HSE06+D3 run on C6H8P2 [P21/c] finished: computed direct gap Eg,dir = 2.050 eV, hole effective mass (harmonic mean over directions) = 0.655 mₑ
r2SCAN run on C3H9Br2IO [C2/c] (remark: doubtful) finished: hole effective mass (harmonic mean over directions) = 2.729 mₑ
HSE06+D3(BJ) run on ZrSn2SeTe5 [P3m1] (remark: doubtful: it includes the strain energy of another functional's geometry) finished: formation energy from the elements = -0.46 eV atom⁻¹
HSE06 run on Ga3Au4La [P4/mmm] (remark: without LO-TO splitting) finished: highest phonon wavenumber at q = 0 (without LO–TO splitting) = 224 cm^-1
MACE-MPA-0 (machine-learned potential) run on HfLi2SSe2 [C2/m] finished: V/N = 21.4 A^3/atom
PBEsol run on Lu2ZnSi [P4/mmm] finished: Fermi velocity averaged over the Fermi surface = 4.692 10⁵ m/s
DD-r²SCANH run on Mg2SeS [P-4m2] finished: computed direct gap Eg,dir = 4.734 eV
r2SCAN run on ordered SnS0.2Se0.8 [C2/m], under 3 GPa finished: V/N = 25.4 A^3/atom